Calculated properties

| compound | symmetry | experiment | method | ΔEf [eV/atom] |
|---|---|---|---|---|
| C7P2O3 | P3 | - | r2SCAN+rVV10 | -0.6 |
| zinc chromate(VI) | #82 | - | r2SCAN+U | -1.6 |
| Ag₂ZnFe₂S₅ | #9 | - | r2SCAN | -0.5 |
| LiGaGe | P63mc | - | r2SCAN | -0.3 |
| vacancy-ordered double perovskite rubidium hexaiodopalladate(IV) | - | - | r2SCAN | -0.9 |
| filled skutterudite SrRu₄Sb₁₂ | - | - | r2SCAN | -0.4 |
| alpha-LiGaO2 | R-3m | - | HSE06 | -2.1 |
| Mn₃Ti₃O₈ | #14 | - | r2SCAN+U | -2.7 |
| RbCaI₃ | #62 | - | PBE | -1.6 |
| BaAg₂SnSe₄ | #23 | - | PBEsol | -0.7 |
| BaCaBiScO6 | F-43m | - | r2SCAN | -2.6 |
| MnSn2Te2I2 | R-3m | - | r2SCAN+rVV10 | -0.4 |
| calcium metagermanate perovskite | #62 | CaGeO3 (triclinic, P-1): formation enthalpy = -1285.3 kJ/mol, or -2.6642 eV/atom (298 K) | r2SCAN | -2.5 |
| caesium auride | #137 | - | r2SCAN | -0.3 |
| Fe₂Ni₃Be | #123 | - | r2SCAN | -0.2 |
| Ca2Fe3O8 | C2 | - | r2SCAN+U | -2.0 |